Simulation summary

When ZrPt2S2Se4 (P3m1) is calculated with vdW-DF3-opt1 (remark: doubtful: it includes the strain energy of another functional's geometry), the formation energy is -0.80 eV per atom.
When TiHfSn2S8 (P2/m) is calculated with DFT-LDA (remark: doubtful: it includes the strain energy of another functional's geometry), the formation energy is -1.05 eV per atom.
We ran GGA-PBEsol on Hf3VO8 (Pm) (remark: doubtful) and found that its formation energy is -3.17 eV per atom.
We ran SevenNet-l3i5 (machine-learned potential) on BaCaRuAlO6 (F-43m) (remark: not the ground state) and found that its formation energy is -2.23 eV per atom.
When copper aluminum diselenide (CuAlSe2) (R3m) is calculated with PBEsol+D3(BJ), the formation energy is -0.45 eV per atom.
When Zr2Pt2Se5Te3 (P3m1) is calculated with rev-vdW-DF2, the formation energy is -0.80 eV per atom.
When Ag2TcF6 (P-3m1) is calculated with r²SCAN, the formation energy is -1.69 eV per atom.
We ran r²SCAN on SrCu3Al2 (P6/mmm) and found that its formation energy is -0.21 eV per atom.